- (11-20) Cs2 H6 Mn1 Na1 surface in P-3m1, thickness t = 9.3 Å: MS0 electron affinity 1.45 eV
- (11-20) Au1 Ba2 P1 surface in R3m, thickness t = 11.4 Å: DFT (PBEsol) electron affinity 2.23 eV